When ordered SnS1.5Se0.5 [No. 46] ((001) biaxial strain, ε = -1%) is calculated with GGA-PBE, the mean atomic volume is 24.8 Å³/atom.
We ran LDA on the manganese gallium nitride Mn3GaN [No. 221] (applied [110]–[001] shear of +3.6%) and found that its magnetic moment is 0.58 μB per atom.
We ran LDA on ZrNbN2 [I41/amd] and found that its a-axis length is 4.445 angstrom, its c-axis lattice parameter is 8.871 angstrom, its density is 8.039 g/cm^3, its mean NN distance is 2.207 angstrom, its shortest Nb–X distance (X in the first shell) is 2.202 angstrom and its longest Nb bond length in the first coordination shell is 2.223 angstrom.
We ran GGA-PBEsol on Cd3S2Se [No. 10] and found that its ΔHf is -0.52 eV/atom.
We ran GGA-PBEsol on the calcium magnesium oxide Ca3MgO4 [No. 123] and found that its a-axis length is 3.308 angstrom, its c-axis lattice parameter is 9.258 angstrom, its density is 3.419 g/cm^3 and its mean NN distance is 2.233 angstrom.
When ordered Ge0.25Si0.75O2 [No. 71] (at 4 GPa) is calculated with GGA-PBEsol, the longest O bond length in the first coordination shell is 1.870 angstrom and the ΔV/V is -1.421 %.
When ordered In0.5Ga0.5Se [No. 187] is calculated with PBE+D3(BJ) (remark: without LO-TO splitting), the highest Γ-point phonon frequency is 289 cm-1.
When Sn3SeTe2 [No. 164] is calculated with PET-OMAD-S (machine-learned potential), the lowest zone-center optical phonon frequency (negative if imaginary) is 31.13 cm-1.